Calculated properties

r2SCAN+D3(BJ)-ATM predicts that Na2ScSbTe4 in P2/m has a calculated smallest direct gap of 1.357 eV.
vdW-DF2 predicts that Cd2OS in I-42d (remark: doubtful: the gap is so narrow that the bands may be crossed or inverted) has a calculated band gap of 0.07 eV.
DFT (LDA) gives MoTi2Mg in P4/mmm, #123 a density of states within about 0.2 eV of the Fermi level of 1.028 states/eV per atom and a mean Fermi velocity of 2.712 10⁵ m/s.
DFT (PBEsol) gives AuPtRuV in Pmmm, #47 (-1.5% (100) biaxial strain) a density of states within about 0.2 eV of the Fermi level of 0.995 states/eV per atom, a mean Fermi velocity of 2.740 10⁵ m/s, a spin polarisation near the Fermi level of 48.92 %, a largest spin moment on one atom of 0.866 μB, an energy relative to the unstrained cell of 7.532 meV/atom and a mean in-plane stress, positive in tension of -5.747 GPa.
WC gives 6H-SiC in P6_3mc, #186 (+1.6% (0001) biaxial strain) an energy relative to the unstrained cell of 9.379 meV/atom and a mean in-plane stress, positive in tension of 8.916 GPa.
SevenNet-l3i5 (machine-learned potential) predicts that PdRuP in F-43m, #216 has a lowest optical phonon at the zone centre (negative if imaginary) of 187.9 cm⁻¹.
MACE-MPA-0 (machine-learned potential) gives ordered Sn0.4Si0.1Ge0.5 in Imm2, #44 (-3% (010) biaxial strain) a lowest optical phonon at the zone centre (negative if imaginary) of 34.11 cm⁻¹.
PET-OMat-S (machine-learned potential) predicts that TiNbCN in Pmma has an energy of formation of -1.00 eV per atom.